formula & space group & system & theory & result \\
\hline
hexagonal VSi$_{2}$(10-11) surface & - & top layer Si, then VSi and, on the other side, top layer 2 Si, then Si & r2SCAN & surface energy averaged over both terminations 2.30 J/m^2; average isotropic surface stress (positive = tensile) 1.9 N/m \\
hexagonal La$_{2}$O$_{3}$ & P-3m1 & strontium–yttrium defect pair (SrLa–YLa) & HSE06 & binding energy (> 0 is attractive) for E$_{F}$ at midgap 0.01 eV; binding energy (> 0 is attractive) for neutral pair from neutral constituents 0.17 eV \\
monoclinic MgBe$_{2}$Te$_{3}$ & Cc & lithium incorporated on the beryllium sublattice (LiBe), position 4a, x/a = 0.5, y/b = 0.24, z/c = 0.99 & HSE06 & (-/0) defect level above the top of the valence band 0.09 eV; (-/0) defect level below the bottom of the conduction band 2.67 eV \\
tetragonal LiBeP & P4/nmm & carbon incorporated on the phosphorus sublattice (CP), growth conditions giving the lowest defect formation energy & r2SCAN with HSE06 band edges & defect formation enthalpy with the Fermi energy at midgap 1.61 eV \\
tetragonal NiPd$_{2}$(001) surface & I4/mmm & top layer Pd, then Ni & r2SCAN & directionally averaged tensile surface stress 2.3 N/m \\
α′-Ag$_{3}$In & - & Ag_In + In_Ag antisite pair, charge: 0 & r2SCAN & energy cost of swapping two nearby atoms 0.17 eV \\
monoclinic Zr$_{3}$Fe(20-1) surface & C2/m & top layer Zr, then ZrFe & r2SCAN & shift of the outer Zr atoms toward the vacuum, relative to the slab midplane -0.47 Å \\
C15 EuPt$_{2}$(111) surface & - & top layer half a plane of Pt, then Eu & r2SCAN & E$_{vac}$ − E$_{F}$ 2.9 eV \\